Simulation summary

- reaction of NbF5 with PH3 to form Nb(PH2)F4 and HF in the gas phase: ωB97X-D3(BJ) Nb–F bond distance (reacting bond, first reactant) 1.87 Å, Mayer's bond order for the reacting niobium-fluorine bond in the first-listed reactant 0.93, Hirshfeld stockholder charge of the first reactant's niobium atom 1.16 e, internuclear distance of the reacting H–P bond in the second reactant 1.42 Å, H–P Mayer bond order in the second reactant (reacting bond) 0.98